Simulation summary

HSE06 on r²SCAN geometries run on InGaZnO4 in the amorphous phase, O atom (of a hydroxyl; neighbours In at 2.09 Å (which has 5 O), Zn at 2.09 Å (4 O), In at 2.27 Å (6 O); H at 1.001 Å; 1.0 Å from the defect) at interstitial H (charge +1; as a hydroxyl; nearest metals In at 2.4 Å, In at 2.7 Å, Zn at 2.8 Å, Ga at 2.8 Å and In at 2.9 Å) (remark: such values missed their lab check; a learned potential made the glass) finished: C_Q (e²qQ/h) of ¹⁷O = -4.06 MHz, electric field gradient asymmetry parameter = 0.81
ωB97M-V//r²SCAN+rVV10 run on methylated amorphous SiO2 (a model of SiOCH), with 2.8 Si-CH3 and 1.4 OH per nm², TaCl5 adsorbed on a full inhibitor layer of (dimethylamino)trimethylsilane (bound by SiMe3(NMe2) + H* → SiC3H9* + C2H7N; 0.7 per nm²), 1.45 nm² cell (remark: not checked against measurements; one patch of a glass that a learned potential made; the slab may have a lower form) finished: adsorption energy of the intact molecule, negative when bound = -0.59 eV